According to DFT (LDA), a Pt2Th(001) slab (I4/mmm, tetragonal) (14.3-Å-thick slab) (remark: doubtful: it includes the strain energy of another functional's geometry) has a surface energy per unit area of 1.29 J/m².

According to DFT-r2SCAN, a Mo3Nb(0001) slab (R-3m, rhombohedral) (3.7-Å-thick slab) has a surface energy per unit area of 2.97 J/m².

According to r²SCAN-L, an Al3ZnRu2(110) slab (P4/mmm, tetragonal) (8.8-Å-thick slab) (remark: doubtful: it includes the strain energy of another functional's geometry) has a surface energy per unit area of 1.55 J/m².

At the DFT-PBEsol level, the (100) surface of MoPt4 (I4/m) (15.5 Å film) shows a surface energy per unit area of 2.84 J/m².

According to DFT-PBEsol, a WScO4(010) slab (Cmmm, orthorhombic) (3.5-Å-thick slab) has a surface energy per unit area of 0.94 J/m².

At the PET-OMat-S (machine-learned potential) level, a Ga3NiY3Si2(10-10) slab (P-62m, hexagonal) (11.8-Å-thick slab) shows a surface energy per unit area of 1.03 J/m².

According to PET-OMat-S (machine-learned potential), the (110) surface of WIr (P4/mmm) (11.7 Å film) has a surface energy per unit area of 3.28 J/m².

At the r²SCAN+SOC level, a CdTlBr3(001) slab (Pnma, orthorhombic) (15.2-Å-thick slab) (remark: doubtful: it includes the strain energy of another functional's geometry) shows a surface energy per unit area of 0.11 J/m².

According to DFT-PBEsol, a Ni2RhSc3(110) slab (P4/mmm, tetragonal) (8.9-Å-thick slab) has a surface energy per unit area of 1.54 J/m².

At the DFT-r2SCAN level, the (110) surface of Ag7Cu (P4/mmm) (10.1 Å film) shows a surface energy per unit area of 1.03 J/m².

At the DFT-r2SCAN level, the (100) surface of SrAu3Sn2 (C2/m) (8.3 Å film) shows a surface energy per unit area of 0.54 J/m².

According to r²SCAN+SOC, an Au2MgCa(11-20) slab (R-3m, rhombohedral) (7.0-Å-thick slab) (remark: doubtful: it includes the strain energy of another functional's geometry) has a surface energy per unit area of 0.89 J/m².

At the DFT-PBEsol level, a V2GeO6(100) slab (C2/m, monoclinic) (20.6-Å-thick slab) shows a surface energy per unit area of 0.47 J/m².

According to DFT-r2SCAN, a Ga4PtY(110) slab (Cmcm, orthorhombic) (12.2-Å-thick slab) has a surface energy per unit area of 1.21 J/m².

At the DFT (LDA) level, a D019 InTi3(10-10) slab (P63/mmc, hexagonal) (10.1-Å-thick slab) (remark: doubtful: it includes the strain energy of another functional's geometry) shows a surface energy per unit area of 1.97 J/m².

According to EAM (force field), an Ag3Pt(11-20) slab (R-3m, rhombohedral) (4.2-Å-thick slab) has a surface energy per unit area of 1.49 J/m².

According to SCAN+rVV10, the (100) surface of SrMgSn (Pnma) (16.2 Å film) (remark: doubtful: it includes the strain energy of another functional's geometry) has a surface energy per unit area of 1.10 J/m².

According to PET-OMat-S (machine-learned potential), a 2H-gold(11-20) slab (7.2-Å-thick slab) has a surface energy per unit area of 0.85 J/m². In the lab, Au (Fm-3m) shows a mean surface energy of 1.37 J/m².

According to optPBE-vdW, a NbYSi(100) slab (I4/mmm, tetragonal) (7.9-Å-thick slab) (remark: doubtful: it includes the strain energy of another functional's geometry) has a surface energy per unit area of 1.85 J/m².

According to DFT-r2SCAN, the (101) surface of Co5BSi2 (I4/mcm) (9.6 Å film) has a surface energy per unit area of 2.08 J/m².

At the DFT-PBEsol level, a rhombohedral trinickel diselenide(10-10) slab (6.9-Å-thick slab) shows a surface energy per unit area of 1.02 J/m².

According to PET-OMAD-S (machine-learned potential), a ScBN2(001) slab (C2/m, monoclinic) (14.6-Å-thick slab) has a surface energy per unit area of 0.60 J/m².

According to DFT-r2SCAN, the (11-20) surface of Y2CS (P63/mmc) (5.5 Å film) has a surface energy per unit area of 1.75 J/m².

At the DFT-HSE06 level, the (10-10) surface of Zr6CuTe2 (P-62m) (19.7 Å film) (remark: doubtful: it includes the strain energy of another functional's geometry) shows a surface energy per unit area of 1.47 J/m².

According to DFT-PBEsol, the (001) surface of Zn2ZrF8 (C2/m) (4.3 Å film) has a surface energy per unit area of 0.17 J/m².

According to PET-OMAD-S (machine-learned potential), a NbTi(110) slab (I4/mmm, tetragonal) (4.9-Å-thick slab) has a surface energy per unit area of 1.96 J/m².

According to DFT-r2SCAN, a La3GeN(100) slab (P4/mbm, tetragonal) (10.5-Å-thick slab) has a surface energy per unit area of 0.73 J/m².

According to DFT-PBEsol, a ZnRh2Y2(010) slab (C2/c, monoclinic) (10.6-Å-thick slab) has a surface energy per unit area of 1.56 J/m².

According to DFT-PBEsol, a Ni4TaP2(001) slab (P42/mnm, tetragonal) (7.0-Å-thick slab) has a surface energy per unit area of 2.31 J/m².

According to PET-OMat-S (machine-learned potential), a Cu4Ni2Sc(101) slab (I4/mmm, tetragonal) (3.7-Å-thick slab) has a surface energy per unit area of 1.79 J/m².

At the DFT-PBEsol level, a Ru4Mo3W(11-20) slab (P-6m2, hexagonal) (4.1-Å-thick slab) shows a surface energy per unit area of 3.04 J/m².

At the DFT-r2SCAN level, an Al2Mo3W3(10-10) slab (R32, rhombohedral) (6.0-Å-thick slab) shows a surface energy per unit area of 3.16 J/m².